Within r2SCAN meta-GGA, tetragonal Mo4GdNa5O16 (space group I41/a) is found to have an average on-site force constant of Na of 50 N/m, an average on-site force constant of Gd of 202 N/m, an average on-site force constant of Mo of 949 N/m and an average on-site force constant of O of 253 N/m.

Within r²SCAN+rVV10, rhombohedral Ag3K3As2 (space group R-3m) is found to have an average on-site force constant of K of 28 N/m, an average on-site force constant of Ag of 82 N/m and an average on-site force constant of As of 104 N/m.